Q: What does DFT-PBEsol give for Ti2MnIn(110) in P4/mmm, tetragonal (6.4 Å film)?
A: The γ_surf is 1.9 J m⁻².

Q: What does PBEsol+SOC give for the V_Bi^{0} defect in LiSc2BiO6 in R3, rhombohedral (40-atom cell)?
A: The total spin magnetic moment of the cell is 5 μB, the largest atomic spin magnetic moment is 0.585 μB and the maximum on-site orbital magnetic moment (absolute value) is 0.006 μB.